Simulation summary

Task: estimate the r2SCAN+rVV10 result for the band of the O-H stretch of weakly hydrogen-bonded OH bonded to Si (one mode per cell) at the reacting site after the step O-H* + Si(nPr)Cl3 → O-Si(nPr)Cl2* + HCl on amorphous SiO2 surface with 4.1 OH groups per nm² (slab model with a cell area of 1.5 nm²) (remark: such values missed their lab check in r2SCAN+rVV10; one small patch, and a learned potential made the glass; the product may have lower forms).
Answer: harmonic wavenumber 3671 cm-1 and harmonic wavenumber with D in place of H 2675 cm-1

Q: What does r2SCAN+rVV10 give for the band of the wag of SiH2 bonded to C and Ge (mixed with the rock of CH3 bonded to Si; one mode per cell) at the reacting site after the step SiH3CH3(g) → SiH2CH3* + H* (at neighbouring atoms of two dimers in one row (bare Ge and bare Ge)) on clean Si(001)-2×1 (2.4 nm² cell) (remark: the product may have lower forms)?
A: The harmonic wavenumber is 667 cm-1 and the harmonic wavenumber with D in place of H is 491 cm-1.